Computed values

With transition-state theory on r2SCAN+rVV10, we obtain for one HF molecule in amorphous SiO2 with one OH group per six Si atoms (Si36O75H6 model) (diffusion bottleneck of a single cell, in an Si13O13 ring, centered 2.08 Å from the closest atom of the guest-free glass, closest contact d(H–O) = 1.59 Å) (remark: not checked against measurements; the glass is a bond-switching model; may hold only below about 10^1 Pa; uncertain by an order of magnitude or more; a real film may be far more permeable) a log10 of that cell's dilute-gas permeability in mol/(m s Pa) at 25 °C of -15.4. Calculations on an O atom (bonded to 4 In; 2.79 Å from the defect) at interstitial H (charge -1; as H on metal; nearest metals Zn at 1.7 Å, In at 1.9 Å, Zn at 2.3 Å, In at 2.7 Å and In at 3.3 Å) in amorphous phase of In-Ga-Zn-O with 3:1:1 cation stoichiometry with HSE06 on r2SCAN geometries (remark: such values missed their lab check; a learned potential made the glass; usually not the lowest form at this charge; includes a lasting rearrangement of the glass) yield a C_Q(¹⁷O) of 1.34 MHz. With PBEsol on rescaled r2SCAN geometries, we obtain for the Si-F pair (Si on Cu's site and F on Cu's site) in Cu (space group Fm-3m) (108-site supercell, 3.08 Å apart, on lattice sites 2.53 Å apart, sharing no host neighbours) (remark: the same calculation in r2SCAN missed its lab check on indium's pairs in Cu and Ag) a binding energy (positive for attraction) of 0.104 eV. With optB88-vdW//rev-vdW-DF2, we obtain for the reaction Al(CH3)3* → Al(CH3)2* + CH3* on Al-terminated RuAl(100) precovered with 1.9 tmm per nm² (1.07 nm² cell, tmm: trimethylenemethane) (remark: the same calculation in rev-vdW-DF2 missed its lab check on clean surfaces' barriers) a reaction barrier measured from the adsorbed reactant of 1.04 eV, an ETS − E(gas-phase reactant) of -0.49 eV and a TS energy shift, covered minus clean surface, gas-referenced of 0.07 eV. Calculations on the reaction N2H4* → NH2NH* + H* on Mo(110) precovered with 8.9 Cl per nm² (1.12 nm² cell) with optB88-vdW//rev-vdW-DF2 (remark: not checked against measurements; the layer rearranges into a higher form than its reference, and a lower one may exist) yield a reaction energy at infinite separation of the adsorbed species of -0.38 eV. Calculations on a C atom (in a molecule with no bond to the surface; bonded to 3 H and Si; one of 3 alike) of intact adsorbed SiMe3(NMe2) on OH/H-terminated Si(100)-(2×1) (one of each per dimer, all OH on the same side of the dimer row) (coverage 0.85 × 10¹⁴ cm⁻²) with HSE06 ΔSCF on r2SCAN+rVV10 geometries (remark: not checked against measurements) yield an EB(C 1s) − EB(C 1s of C bonded to 3 H and one Si in SiMe3(NMe2) gas) of -0.54 eV. Calculations on the gas-phase reaction TiEtCl3 → TiCl3 + Et with a collision-limit estimate on ωB97M(2)//PBE0-D3(BJ) (remark: not checked against measurements) yield a log10 k∞ (s⁻¹), upper bound, 200 °C of -4.4, a log10 k∞ (s⁻¹), upper bound, 300 °C of -0.3 and a log10 k∞ (s⁻¹), upper bound, 400 °C of 2.5. Calculations on an O atom (neighbours Ga at 1.82 Å (which has 3 O), In at 2.13 Å (6 O), In at 2.13 Å (5 O); 2.86 Å from the defect) at an O vacancy (charge +1; the missing O was bonded to 2 In and 1 Ga; nearest metals Ga at 1.7 Å, In at 2.0 Å, In at 2.3 Å, Ga at 3.4 Å and Ga at 3.4 Å) in amorphous indium gallium oxide with an atomic In:Ga ratio of 1:2 with HSE06 on r2SCAN geometries (remark: a learned potential made the glass; this form is never the stable one in HSE06) yield a l = 0 component of the spin population in the atom's PAW augmentation sphere of 0.006 electrons and a np↑ − np↓ within the atomic PAW sphere of 0.053 electrons. Calculations on the clean W(110) surface after uptake of 3.5 F atoms/nm² (0.85 nm² supercell) with r2SCAN+rVV10 (remark: from a provisional projection) yield an avg. ICOHP (W–W back bonds, intact), before modification, surface W binding 1 added F of -2.60 eV and a final-state average ICOHP of the unbroken back bonds to W of surface W atoms having 1 added F neighbors of -2.39 eV. With DFT (r2SCAN), we obtain for intergranular diffusion of H along the Σ5 (310)[001] symmetrical tilt boundary in fcc Rh (remark: this method missed its lab check) an energy of H in the substitutional position above its ground-state configuration there of 1.18 eV and an interstitial H energy relative to the most stable H site there of 0.00 eV. With DFT-PBEsol, we obtain for polar orthorhombic (Pca21) ZrO2 with Ge on 6.25% of the cation sites (σ = 0, Zr30Ge2O64 SQS (one configuration), homogeneous P reversal through P4_2/nmc) (remark: the same calculation in r2SCAN+rVV10 missed its lab check; real films switch at far lower fields) an Ec (intrinsic, max. path slope, forward) of 9.7 MV/cm and an intrinsic coercive field from the maximum slope of the switching path, backward of 7.7 MV/cm. With a collision-limit estimate on PBE0-D3(BJ), we obtain for the gas-phase reaction Mg(iPr-amd)2 → Mg(iPr-amd) + iPr-amd (iPr-amd: N,N'-diisopropylacetamidinato) (remark: not checked against measurements) a log10 k∞ (s⁻¹), upper bound, 200 °C of -25.9, a log10 k∞ (s⁻¹), upper bound, 300 °C of -17.6 and a log10 k∞ (s⁻¹), upper bound, 400 °C of -11.8. Calculations on a t-HfO2 (101) slab in vacuum (P42/nmc, 5 cation layers) (Miller indices referred to a 3.6 × 3.6 × 5.2 Å cell, clean surface) with r2SCAN+rVV10 (remark: not checked against measurements; it may have no barrier to the lower form; only metastable) yield an avg. cation Bader charge, cation layer no. 1 from surface, avg. of both faces of 2.66 e, an avg. cation Bader charge, cation layer no. 2 from surface, avg. of both faces of 2.68 e and an avg. cation Bader charge, cation layer no. 3 from surface, avg. of both faces of 2.68 e. With r2SCAN+rVV10, we obtain for cation-anion co-doped m-Hf0.5Zr0.5O2 (P21/c), Ta on 6.25% of cation sites, N on 3.12% of anion sites (σ = 0, single SQS configuration, Hf15Zr15Ta2O62N2) (remark: not checked against measurements) a pseudocubic short-axis length of 5.106 Å, an intermediate pseudo-cubic cell parameter of 5.189 Å and a longest edge of the pseudocubic cell of 5.285 Å. With B3LYP-D4/C-PCM with no outer waters, we obtain for aqueous [TiOCl2(H2O)3] (distorted octahedral, singlet) (remark: a structure keeps a stray imaginary mode) a harmonic wavenumber of the highest-frequency mode of 3840 cm^-1. Calculations on Se on C's site in 3C-SiC (space group F-43m) (charge +1, 1 unpaired electron, no free-carrier scattering, 1e20 defects/cm³) with r2SCAN + T-matrix and Boltzmann transport (remark: this method missed its lab check on dopants that give free carriers; the defect's scattering is probably a little low; leaves out scattering by the defect's spin or reorientation; may not be converged in the phonon mesh; sensitive to a small gap between the defect's levels) yield a κL (300 K, defect IFC perturbation only) of 334 W/(m K).